{"formula": "amorphous SiO2 surface with 1.4 free OH/nm²", "case": "etch step (*O)3Si(OH) + H2O(g) → (*O)2Si(OH)2 + *OH (H2O breaking the Si-O back bond, with a neighbouring group of the surface as the proton's relay), Si site, reactant r(Si-O) = 1.62, 1.64, 1.64, 1.66 Å, rupture of the 1.64 Å bond, A_cell = 1.45 nm²", "xc": "HSE06-D3(BJ)//r2SCAN+rVV10", "remark": "one patch of a glass that a learned potential made; one site of one small amorphous model; the surface is metastable, as it has a lower form", "theoretical electronic gap of the starting thin slab model, counting surface states [eV]": 6.90, "highest occupied orbital energy of the initial slab on the absolute vacuum scale [eV]": -8.95, "slab LUMO energy vs. vacuum before the reaction step [eV]": -2.05}
{"formula": "Si(100)-(2×1):H with one H per dimer atom", "case": "etch step (*Si)2(*SiH)Si(CH3) + HF(g) → (*Si)2SiF(CH3) + *SiH2 (HF breaking the Si-Si dimer bond), lateral cell size: 1.18 nm²", "xc": "HSE06-D3(BJ)//r2SCAN+rVV10", "remark": "its k-points omit Γ, so the gap may be too wide", "theoretical electronic gap of the starting thin slab model, counting surface states [eV]": 2.11, "highest occupied orbital energy of the initial slab on the absolute vacuum scale [eV]": -5.35, "slab LUMO energy vs. vacuum before the reaction step [eV]": -3.24, "theoretical thin-slab band gap including surface states at the transition state [eV]": 2.15, "theoretical thin-slab band gap including surface states with the products adsorbed [eV]": 2.16}
{"formula": "(0001) face of beta-Si3N4 carrying 6.0 NH2 and 6.0 NH groups per square nanometer", "case": "etch step (*N)2(*NH)Sn(NH2) + HF(g) + H2O(g) → (*N)2(*NH)SnF + H2O(g) + NH3(g) (HF replacing NH2, with H2O as the proton's relay; Sn in place of the reacting Si atom), lateral cell size: 1.50 nm²", "xc": "HSE06-D3(BJ)//r2SCAN+rVV10", "theoretical electronic gap of the starting thin slab model, counting surface states [eV]": 4.05, "highest occupied orbital energy of the initial slab on the absolute vacuum scale [eV]": -4.85, "slab LUMO energy vs. vacuum before the reaction step [eV]": -0.80, "theoretical electronic band gap of the thin slab model at the end of the step, including surface states, with any evolved gas removed [eV]": 4.32, "E_HOMO − E_vac of the slab (after the step, any gaseous product desorbed) [eV]": -5.14, "lowest unoccupied energy level of the slab relative to vacuum after the reaction step and removal of any gaseous product [eV]": -0.83}
{"formula": "GaN(10-10) passivated with a single NH2 on every outermost Ga and a single H on every outermost N", "case": "etch step *Ga + *NH2 + HBr(g) → *Ga-Br + NH3(g) (HBr turning NH2 into NH3), lateral cell size: 0.99 nm²", "xc": "HSE06-D3(BJ)//r2SCAN+rVV10", "theoretical electronic gap of the starting thin slab model, counting surface states [eV]": 3.57, "highest occupied orbital energy of the initial slab on the absolute vacuum scale [eV]": -5.73, "slab LUMO energy vs. vacuum before the reaction step [eV]": -2.15, "theoretical electronic band gap of the thin slab model at the end of the step, including surface states, with any evolved gas removed [eV]": 3.58, "E_HOMO − E_vac of the slab (after the step, any gaseous product desorbed) [eV]": -6.19, "lowest unoccupied energy level of the slab relative to vacuum after the reaction step and removal of any gaseous product [eV]": -2.61}